Simulation summary

amorphous SiO₂ with a methylated surface, used as a model of SiOCH, having 2.8 Si-CH₃ and 1.4 OH per square nanometer, reaction [C4H10O3P]* + Ru(chd)(CO)3 → [C4H10O3P]Ru(chd)(CO)2* + CO (Ru(chd)(CO)3 = tricarbonyl(1,3-cyclohexadiene)ruthenium) at a full inhibitor layer of butylphosphonic acid (bound by BuPO3H2 + OH* → PC4H10O3* + H2O; 0.7 per nm²), supercell area of 1.45 nm² by HSE06-D3(BJ)//r²SCAN+rVV10 (remark: not checked against measurements; an unconfirmed saddle; one patch of a glass that a learned potential made; the slab may have a lower form) → E_TS − E(separated reactants) 1.86 eV, activation energy from the adsorbed state 2.61 eV